First-principles data

Calculations on tetragonal AlGaP2 (P-4m2) (biaxial ε_∥ = +2.4%, (110) plane) with GFN1-xTB (tight binding) yield a cell volume per atom of 22.4 Å^3/atom.
Calculations on half-Heusler GeNiTi with LDA (remark: without LO-TO splitting) yield a maximum zone-center phonon frequency (no LO-TO splitting) of 297 cm^-1.
With LDA, we obtain for Rh (Fm-3m) (at 5 GPa) a density of electronic states g(E) within roughly 0.2 eV on either side of the Fermi level of 1.239 states/eV per atom and a mean carrier speed at the Fermi energy of 6.331 10⁵ m/s.
Calculations on MgO (at 3 gigapascals) with PBEsol yield a Hill-averaged shear modulus G_H of 131.8 GPa, a polycrystalline Young's modulus (Hill) of 314.2 GPa, a C11 of 318.9 GPa, a C12 of 95.18 GPa and a C44 of 147.2 GPa. In the lab, MgO (Fm-3m) at ambient pressure shows a shear modulus of 130 GPa, a Young's modulus of 310 GPa (ceramic, 298 K) and a C44 of 156.2 GPa (single crystal, ultrasonic). In the lab, MgO (cubic, Fm-3m) at ambient pressure shows a C11 of 294 GPa. In the lab, MgO (periclase, Fm-3m) at ambient pressure shows a C12 of 93 GPa (single crystal, 298 K).
With LDA, we obtain for zincblende AlP (at 0.5 gigapascals) a directional harmonic mean hole mass ⟨1/m_h*⟩⁻¹ of 0.348 mₑ.
Calculations on tetragonal BaCu2Se2 (I4/mmm) with r2SCAN+SOC yield a directional harmonic mean hole mass ⟨1/m_h*⟩⁻¹ of 0.353 mₑ.
With PET-OMAD-S (machine-learned potential), we obtain for SnSi7 (P3m1) (remark: without LO-TO splitting) a maximum zone-center phonon frequency (no LO-TO splitting) of 478 cm^-1.
Calculations on RbO3Br (R3m) (-0.5% biaxial strain in the (0001) plane) with BLYP (remark: doubtful: it relaxed to a cell whose proportions differ from the given one's by over 8%) yield a calculated band gap of 3.53 eV.